| formula | system | theory | remark | diffusion activation energy [eV] |
|---|---|---|---|---|
| one carbon atom introduced into the amorphous Ti47N33O20 structure | single periodic cell, highest barrier point of the easiest cell-spanning diffusion path, surrounded by N at 1.38 Å and three Ti at 1.97, 1.98, 2.02 Å, static energies without ZPE | r²SCAN | not checked against measurements; a most stable site has a host atom moved to another place, and a lower one may have been missed; an unconverged hop may be higher; for H in metallic glasses such barriers are mostly above the measured ones; a learned potential made the glass | 4.50 |
| one nitrogen atom introduced into the amorphous Ru70Ta30 structure | in one cell, at the highest saddle of the easiest endless path, with nearby atoms Ru 1.97, Ru 2.00, Ru 2.01, Ru 2.09, Ta 2.13, Ta 2.59 Å away, without zero-point energy | PBEsol on rescaled r²SCAN geometries | not checked against measurements; the glass itself settled at a site, which makes this unsure; a most stable site has a host atom moved to another place, and a lower one may have been missed; for H in metallic glasses such barriers are mostly above the measured ones; a learned potential made the glass | 1.33 |